At the Stillinger-Weber (force field) level, Hg5ZnS5Se (P2, no. 3) shows a lowest zone-center optical phonon frequency (negative if imaginary) of 58.67 1/cm.

According to DFT (PBE), Ga3In2P5 (R3m) has a m_e* of 0.07 mₑ.

At the optB88-vdW level, WTiMo2Te8 (Pmm2, no. 25) (-1.5% uniaxial strain along [100]) shows a DOS within ~0.4 eV of E_F of 0.434 states/eV per atom.

In the lab, Ag (Fm-3m) shows a bulk modulus of 101 GPa. According to optB88-vdW, Ag has a bulk modulus K of 98 GPa.

At the DFT (PBE) level, Sc4AlInN6 (C2, no. 5) shows a harmonic average of the effective mass of holes over crystal directions of 0.542 mₑ.

According to DFT (PBE), RuBC (P-6m2, no. 187) has a magnetization M of 0.32 μ_B/atom.

At the DFT (PBE) level, BaNi2P2 (I4/mmm) (+2% biaxial strain in the (001) plane, other dimensions held) shows a DOS within ~0.2 eV of E_F of 0.733 states/eV per atom, an E_strained − E_unstrained of 7.443 meV per atom and a mean in-plane stress (negative in compression) of 3.151 GPa.

According to r²SCAN+rVV10, InGaSeTe (P-6m2) has a volume per atom of 30.0 Å3/atom.

According to r2SCAN meta-GGA, ZnTiAg2 (Fm-3m, no. 225) has a DOS within ~0.2 eV of E_F of 0.466 states/eV per atom and a Fermi-surface average of v_F of 4.407 10⁵ m/s.

At the DFT (PBEsol) level, Zr3N2O3 (Cmcm, no. 63) (+1% uniaxial strain along [001]) shows a lattice parameter a of 4.017 angstrom, a unit-cell parameter b of 10.58 angstrom, a c of 10.68 angstrom, a theoretical density of 5.118 g/cm^3, an average nearest-neighbor distance ⟨d_NN⟩ of 2.095 angstrom and a smallest first-neighbour distance of zirconium of 2.075 angstrom.

At the r2SCAN meta-GGA level, Sr2NiTeO6 (I4/m, no. 87) (remark: not the ground state) shows a maximum spin magnetic moment on a single atom of 1.666 μB.

According to DFT (PBE), Ni (+2.25% shear strain between [110] and [001]) has an average nearest-neighbor distance ⟨d_NN⟩ of 2.467 angstrom, a smallest first-neighbour distance of nickel of 2.467 angstrom and a largest Ni–ligand distance in the first coordination shell of 2.506 angstrom.